DFT results

Compound  Symmetry  System  Method  Remark  Result
YGaAlN3  Cm  -  GGA-PBEsol  -  volumetric mass density 4.953 g/cm3; average nearest-neighbor distance ⟨d_NN⟩ 1.969 angstrom; lattice parameter a 5.811 angstrom; b 10.17 angstrom; cell length c 10.33 angstrom; angle between the a and c axes of the conventional cell 90.00 degrees
MgSnO2  P4/nmm  -  GGA-PBE  -  volumetric mass density 4.619 g/cm3; average nearest-neighbor distance ⟨d_NN⟩ 2.072 angstrom; lattice parameter a 3.921 angstrom; cell length c 8.184 angstrom
monoclinic Bi2Pb2O5  P21/c, No. 14  -  GGA-PBEsol  -  CBM effective mass 0.67 mₑ
orthorhombic ordered PbZr0.5Ti0.5O3  Pmm2, No. 25  -  GGA-PBE  -  mean atomic volume 14.3 Å3/atom
cubic PdGaMn6N2  Fm-3m, No. 225  -  PET-OMat-S (machine-learned potential)  -  mean atomic volume 12.1 Å3/atom
orthorhombic MoW2O9  Cmmm, No. 65  (001) biaxial strain, ε = -1%  GGA-PBEsol  doubtful: the gap is so narrow that the bands may be inverted  CBM effective mass 0.22 mₑ
cubic NiFe3Si  P213, No. 198  (001) biaxial strain, ε = +2.4%  GGA-PBEsol  -  volumetric mass density 7.564 g/cm3; average nearest-neighbor distance ⟨d_NN⟩ 2.366 angstrom; smallest first-neighbour distance of iron 2.410 angstrom; longest Fe bond length in the first coordination shell 2.651 angstrom; strain perpendicular to the (001) plane -2.085 %
trigonal CuAgCl2  P3m1, No. 156  +2.4% (0001) biaxial strain, out-of-plane dimension fixed  GGA-PBE  -  lowest ω_opt(Γ) (< 0 if imaginary) 10.36 cm^-1